Q: What does r²SCAN give for the (101) face of tetragonal Pt4PdAu [#123] (10.8 Å film)?
A: The average DOS within approximately ±0.2 eV of the Fermi level is 1.321 states/eV per atom.

Task: estimate the HSE result for a neutral Ca vacancy in CaZnGe [P63/mmc] (24-atom cell, from the pure elements) (remark: doubtful: it includes the strain energy of another functional's geometry).
Answer: E_f 3.47 eV

Q: What does CAM-B3LYP give for a Bi(Po) center in tetragonal FrLiZnPo2 [#119] (1 in 10)?
A: The calculated max. energy gap near EF is 3.170 eV, the calculated energy gap between occupied and unoccupied states is 3.170 eV, the net spin magnetic moment per cell is 1 μB and the largest single-site spin moment (m_max) is 0.355 μB.

Task: estimate the GGA-PBEsol result for Zn substituting for Al (site 1 of 3) in GaAl3N2As2 [Pm] (1 in 12) (remark: doubtful).
Answer: average DOS within approximately ±0.4 eV of the Fermi level 0.117 states/eV per atom